{"compound": "Sc5InN6", "space_group": "Cmmm", "system": "shear strain of +3% between the [100] and [001] directions", "method": "PBE", "mean nearest-neighbour (NN) spacing [Å]": 2.244, "minimum first-shell coordination distance d_min of In [Å]": 2.276, "longest In bond length in the first coordination shell [Å]": 2.358}
{"compound": "Sc2SeTe2", "system": "two-dimensional structure, uniaxial strain of +1% in the sheet plane, transverse to the shortest primitive vector", "method": "PBE", "mean nearest-neighbour (NN) spacing [Å]": 2.796, "distance between the outermost atomic planes [Å]": 6.676, "minimum first-shell coordination distance d_min of Se [Å]": 2.642, "longest Se bond length in the first coordination shell [Å]": 2.649, "in-plane lateral strain [%]": -0.232}
{"compound": "RuIn3", "space_group": "P42/mnm", "system": "+3% uniaxial strain along [110], other dimensions held", "method": "PBE", "mean nearest-neighbour (NN) spacing [Å]": 2.723, "minimum first-shell coordination distance d_min of Ru [Å]": 2.689, "longest Ru bond length in the first coordination shell [Å]": 3.213}
{"compound": "Hf3Zr3Ti2O16", "space_group": "C2", "system": "+1% equibiaxial strain in (010), other strain components zero", "method": "PBE", "mean nearest-neighbour (NN) spacing [Å]": 1.988, "minimum first-shell coordination distance d_min of Ti [Å]": 1.846, "longest Ti bond length in the first coordination shell [Å]": 1.921}
{"compound": "HfSeTe", "system": "two-dimensional structure", "method": "PBEsol", "mean nearest-neighbour (NN) spacing [Å]": 2.719, "distance between the outermost atomic planes [Å]": 3.340, "lattice constant a [Å]": 3.792, "mean Hf-site bond distance (CN = 6) [Å]": 2.758}
{"compound": "PbSnSTe", "space_group": "C2/m", "system": "uniaxially strained by +1% along [010], zero transverse strain", "method": "PBE", "mean nearest-neighbour (NN) spacing [Å]": 3.019, "minimum first-shell coordination distance d_min of Sn [Å]": 2.899, "longest Sn bond length in the first coordination shell [Å]": 3.228}
{"compound": "Li2NiIn", "space_group": "F-43m", "system": "on the lattice of Li2PdIn", "method": "PBEsol", "mean nearest-neighbour (NN) spacing [Å]": 2.733, "mean Ni-site bond distance (CN = 8) [Å]": 2.733}
{"compound": "NbTaC2", "space_group": "P4/mmm", "system": "same cell size and shape as HfTaC2", "method": "r2SCAN", "mean nearest-neighbour (NN) spacing [Å]": 2.268, "mean Nb-site bond distance (CN = 6) [Å]": 2.271}
{"compound": "SnGe4Te5", "space_group": "Cm", "system": "+2.4% equibiaxial strain in (001), other strain components zero", "method": "r2SCAN", "mean nearest-neighbour (NN) spacing [Å]": 2.866, "minimum first-shell coordination distance d_min of Te [Å]": 2.828, "longest Te bond length in the first coordination shell [Å]": 3.478}
{"compound": "Ni4Si3Ge", "space_group": "Pm", "system": "-3.6% biaxial strain in the (010) plane, other dimensions held", "method": "PBEsol", "mean nearest-neighbour (NN) spacing [Å]": 2.240, "minimum first-shell coordination distance d_min of Ge [Å]": 2.281, "longest Ge bond length in the first coordination shell [Å]": 2.652}
{"compound": "Ba3TaTi2O9", "space_group": "P4/mmm", "system": "uniaxially strained by +3% along [110], zero transverse strain", "method": "PBE", "mean nearest-neighbour (NN) spacing [Å]": 2.187, "minimum first-shell coordination distance d_min of Ti [Å]": 1.970, "longest Ti bond length in the first coordination shell [Å]": 2.176}
{"compound": "2H beta-gallium monoselenide", "system": "-2.25% equibiaxial strain in (0001), other strain components zero", "method": "PBE+D3(BJ)", "mean nearest-neighbour (NN) spacing [Å]": 2.450, "minimum first-shell coordination distance d_min of Ga [Å]": 2.442, "longest Ga bond length in the first coordination shell [Å]": 2.458}
{"compound": "zirconium titanate", "space_group": "C2/m", "system": "+1.5% equibiaxial strain in (010), other strain components zero", "method": "PBEsol", "mean nearest-neighbour (NN) spacing [Å]": 1.918, "minimum first-shell coordination distance d_min of O [Å]": 1.758, "longest O bond length in the first coordination shell [Å]": 2.225}
{"compound": "TaNbN2", "space_group": "P-3m1", "system": "shear strain of +1.5% between the [1-100] and [0001] directions", "method": "PBEsol", "mean nearest-neighbour (NN) spacing [Å]": 2.178, "minimum first-shell coordination distance d_min of Ta [Å]": 2.179, "longest Ta bond length in the first coordination shell [Å]": 2.207}
{"compound": "VSnSe4", "space_group": "P2/m", "system": "same cell size and shape as VSnS4", "method": "PBE+D3(BJ)", "mean nearest-neighbour (NN) spacing [Å]": 2.489, "mean Se-site bond distance (CN = 3) [Å]": 2.557}
{"compound": "MoIn4", "space_group": "Immm", "method": "PBEsol", "mean nearest-neighbour (NN) spacing [Å]": 2.772, "lattice constant a [Å]": 4.706, "cell parameter along the b axis [Å]": 6.124, "c-axis length [Å]": 8.078, "mean In-site bond distance (CN = 7) [Å]": 2.921}